rhombohedral RbOsF6 (R-3m, rhombohedral) by vdW-DF-C09 -> lowest optical phonon at the zone centre (negative if imaginary) -48.09 cm⁻¹
K2CdThTe4 (P2/m) by PET-MAD-S 1.6 (machine-learned potential) -> lowest optical phonon at the zone centre (negative if imaginary) 36.69 cm⁻¹
monoclinic In2BiSbTe4 (P2/m, monoclinic) by DFT (PBEsol) -> lowest optical phonon at the zone centre (negative if imaginary) 33.92 cm⁻¹
orthorhombic Ga5N4As (Imm2, orthorhombic) by PET-MAD-S 1.6 (machine-learned potential) -> lowest optical phonon at the zone centre (negative if imaginary) 97.51 cm⁻¹
tetragonal La2AsSb (P4/mmm, tetragonal) by HSE06 hybrid DFT -> lowest optical phonon at the zone centre (negative if imaginary) 66.84 cm⁻¹
cubic CoAl2 (Fm-3m, cubic) by r2SCAN meta-GGA -> lowest optical phonon at the zone centre (negative if imaginary) 278.7 cm⁻¹
rhombohedral In5As4Sb (R3m, rhombohedral), uniaxially strained by +1.5% along [11-20] by DFT (PBEsol) -> lowest optical phonon at the zone centre (negative if imaginary) 26.63 cm⁻¹
rhombohedral PdF3 (R-3c, rhombohedral) by DFT (PBEsol) -> lowest optical phonon at the zone centre (negative if imaginary) 110.7 cm⁻¹